Formula  Symmetry  System  Theory  Result
TaSi2C3  Cm  neutral Si interstitial, 36-atom cell  GGA-PBEsol  density of states within about 0.4 eV of the Fermi level 0.206 states/eV per atom
Al₄CuNi₅(101)  P4/mmm, tetragonal  t_film = 11.3 Å  r²SCAN  surface energy 2.47 J/m2